CH3CH2CH2CH on W(110) by rev-vdW-DF2 => d(C_ads–W_surf), shortest 2.16 Å, d(H_ads–W_surf), shortest 1.97 Å, largest C-H bond length inside the adsorbate 1.20 Å, max. C-C bond length (adsorbate) 1.53 Å